Simulation summary

crystal; functional; energy from the start [eV]
Si: silicon with 2 C added and 4 Si removed, in charge state −2, structure 3c7b0e; PBEsol; -1.91